Calculated properties

cubic Cr5InSe8 (F-43m, cubic) | r²SCAN | mean net atomic charge of In from Bader analysis: 1.15 e | mean net atomic charge of Cr from Bader analysis: 1.21 e | mean net atomic charge of Se from Bader analysis: -0.90 e
orthorhombic Au3Sr2As (Fmmm, orthorhombic) | r²SCAN | mean net atomic charge of Sr from Bader analysis: 1.48 e | mean net atomic charge of Au from Bader analysis: -0.74 e | mean net atomic charge of As from Bader analysis: -0.73 e
monoclinic Cs4HClF2 (P2/m, monoclinic) | r²SCAN+rVV10 | mean net atomic charge of Cs from Bader analysis: 0.85 e | mean net atomic charge of H from Bader analysis: -0.77 e | mean net atomic charge of Cl from Bader analysis: -0.84 e | mean net atomic charge of F from Bader analysis: -0.89 e
orthorhombic CrCdTlF6 (Imma, orthorhombic) | r²SCAN+U | mean net atomic charge of Tl from Bader analysis: 0.92 e | mean net atomic charge of Cd from Bader analysis: 1.52 e | mean net atomic charge of Cr from Bader analysis: 2.06 e | mean net atomic charge of F from Bader analysis: -0.75 e